Computed values

beta-silicon nitride, substitutional iridium impurity at the silicon site, charge -2, spin 1/2, about C1 symmetry, nucleus: N with 3 Si at 1.73 to 1.78 Å, 3.09 Å from the atom with the most spin by r2SCAN on HSE06 geometries (remark: the ground state is unsure) -> ¹⁴N nuclear quadrupole coupling constant -2.14 MHz, integrated spin magnetization in the atom's Voronoi volume 0.060 electrons
alpha-gallium(III) nitride, substitutional fluorine impurity at the nitrogen site neighboring a substitutional magnesium impurity at the gallium site, charge 0, spin 1/2, about C1 symmetry, nucleus: N with 4 Ga at 1.94 to 1.96 Å, 1.96 Å from the atom with the most spin by r2SCAN on HSE06 geometries (remark: this charge is never the stable one) -> ¹⁴N nuclear quadrupole coupling constant -0.09 MHz, integrated spin magnetization in the atom's Voronoi volume 0.065 electrons
wurtzite aluminum nitride, substitutional lithium impurity at the aluminum site neighboring a substitutional scandium impurity at the aluminum site, charge +1, spin 3/2, about Cs symmetry, nucleus: N with 3 Al at 1.89 to 1.92 Å and 1 Li at 2.07 Å, 3.53 Å from the atom with the most spin, mean of 2 alike by r2SCAN on HSE06 geometries -> ¹⁴N nuclear quadrupole coupling constant 4.86 MHz, integrated spin magnetization in the atom's Voronoi volume 0.668 electrons
c-indium(III) oxide, substitutional nitrogen impurity at the oxygen site neighboring a substitutional nitrogen impurity at the oxygen site, charge +2, spin 1, about C2 symmetry, nucleus: N with 1 N at 1.29 Å and 3 In at 2.25 to 2.47 Å, part of the defect and with the most spin, mean of 2 alike by r2SCAN on HSE06 geometries -> ¹⁴N nuclear quadrupole coupling constant 0.92 MHz, integrated spin magnetization in the atom's Voronoi volume 0.821 electrons
h-boron nitride, substitutional carbon impurity at the boron site neighboring a substitutional magnesium impurity at the boron site, at the measured lattice, charge +1, spin 1/2, about C1 symmetry, nucleus: N with 2 B at 1.40 to 1.41 Å and 1 Mg at 1.94 Å, 2.66 Å from the atom with the most spin by r2SCAN on HSE06 geometries -> ¹⁴N nuclear quadrupole coupling constant -1.28 MHz, integrated spin magnetization in the atom's Voronoi volume 0.278 electrons